Calculated properties

SrMo5O8 (space group P21/c), (010) surface; DFT-r2SCAN; surface energy: 1.2 J/m2
(102)-oriented NbVSe6 surface (space group Pm); r2SCAN+rVV10; surface energy: 0.3 J/m2
(110)-oriented Rb3AsTeSeS2 surface (space group P2_1/c); DFT-r2SCAN; surface energy: 0.2 J/m2
(101)-oriented PtThO surface (space group P4/nmm); DFT-r2SCAN; surface energy: 1.1 J/m2
(100)-oriented ZnGeSb2 surface (space group Pna2_1); r2SCAN+rVV10; surface energy: 0.6 J/m2
(112)-oriented Ag2BeSiO4 surface (space group I-4); DFT-r2SCAN; surface energy: 0.9 J/m2
(001)-oriented alpha-tungsten silicide surface; DFT-r2SCAN; surface energy: 2.7 J/m2
germanium (Ge) (space group P2_1), (120)-oriented surface; DFT-r2SCAN; surface energy: 0.9 J/m2; vs experimental value: Ge (Fd-3m): surface energy 1.06 J/m² ({111} implied)
CsK2LiGe2Si2 (space group P212121), (101) surface; DFT-r2SCAN (remark: perhaps lowered by a distortion); surface energy: 0.3 J/m2
(12-32)-oriented TaMn2Fe6 surface (space group R-3); DFT-r2SCAN; surface energy: 2.3 J/m2
(20-21)-oriented LaPtIn surface (space group P-62m); DFT-r2SCAN; surface energy: 1.0 J/m2
α-MnMoO4 (space group C2/m), (010) surface; DFT-r2SCAN; surface energy: 0.4 J/m2
(110)-oriented Co6NiPt surface (space group Fm-3m); DFT-r2SCAN; surface energy: 2.4 J/m2
FrRbKAs (space group F-43m), (100) surface; DFT-r2SCAN; surface energy: 0.2 J/m2
(211)-oriented TiW2Fe surface (space group Fm-3m); DFT-r2SCAN; surface energy: 2.7 J/m2
(10-10)-oriented Ta2Nb6Ge surface (space group R-3); DFT-r2SCAN; surface energy: 2.2 J/m2
TaNb4Fe4P4 (space group I4/m), (210) surface; DFT-r2SCAN; surface energy: 2.3 J/m2
copper(I) orthovanadate (Cu3VO4) (space group C2/c), (11-1)-oriented surface; DFT-r2SCAN (remark: may be polar); surface energy: 0.5 J/m2
(010)-oriented Ca3GeS2 surface (space group Cmcm); DFT-r2SCAN; surface energy: 0.5 J/m2
(120)-oriented NaCr4N4 surface (space group I4/m); DFT-r2SCAN; surface energy: 1.2 J/m2
(100)-oriented ScGaAl2O6 surface (space group Pna2_1); DFT-r2SCAN; surface energy: 1.7 J/m2
(100)-oriented rock-salt cadmium(II) telluride surface; r2SCAN+rVV10; surface energy: 0.4 J/m2
(120)-oriented NaYAu2As2 surface (space group Pnnm); r2SCAN+rVV10; surface energy: 0.9 J/m2
(112)-oriented MgMo3Co4Ge4 surface (space group I-42m), without spin polarization; r2SCAN+rVV10 (remark: may be polar); surface energy: 2.5 J/m2
(110)-oriented Mn3Ni24Ge5 surface (space group Pm-3m); DFT-r2SCAN; surface energy: 2.2 J/m2
(001)-oriented TaV2Mo2C3 surface (space group I4/mmm); DFT-PBEsol; surface energy: 2.1 J/m2
(001)-oriented FeGa2Ge surface (space group P4_2nm), without spin polarization; DFT-r2SCAN (remark: may be polar); surface energy: 1.1 J/m2
Tl4SnS4 (space group P2/m), (20-1) surface; r2SCAN+rVV10; surface energy: 0.2 J/m2
(21-31)-oriented Bi3RhZrIr3O14 surface (space group R-3m); DFT-PBEsol; surface energy: 1.2 J/m2
(013)-oriented Nb2N3 surface (space group Pnma); DFT-r2SCAN; surface energy: 1.5 J/m2
SrMnO2 (space group P3m1), (20-21) surface; r2SCAN+U (remark: may be polar); surface energy: 0.8 J/m2
(221)-oriented Nb4Fe4CoSb4 surface (space group P-43m); r2SCAN+rVV10; surface energy: 2.0 J/m2